Calculated properties

| Crystal | Space group | Functional | Remark | Electron effective mass [m₀] |
|---|---|---|---|---|
| LiNaMoS4 | I-4, tetragonal | r²SCAN | - | 1.35 |
| Tl2Na2TiTe4 | C222, orthorhombic | r²SCAN | doubtful | 1.68 |
| Ga3B4P7 | I-4m2, tetragonal | AM05 | - | 0.34 |
| ordered Mg0.25Zn0.75Se0.5Te0.5 | C2, monoclinic | r²SCAN | - | 0.14 |
| GeSi11 | P-4m2, tetragonal | GFN1-xTB (tight binding) | doubtful | 0.37 |
| ordered Cs0.5K0.5S | Imm2, orthorhombic | LDA | - | 0.69 |
| half-Heusler TiCoAs | - | r²SCAN | - | 2.61 |
| SrAuSi2P3 | P21/m, monoclinic | HISS | - | 0.52 |
| ordered Ba0.5Sr0.5Se0.5Te0.5 | R3m, rhombohedral | GGA-PBEsol | - | 0.37 |
| KAu2PSe4 | I222, orthorhombic | r²SCAN | - | 0.78 |
| CaMgPH | P4/nmm, tetragonal | mBJ | - | 0.47 |
| BaTa2O6 (barium metatantalate) | P-31m, trigonal | mBJ | doubtful | 4.73 |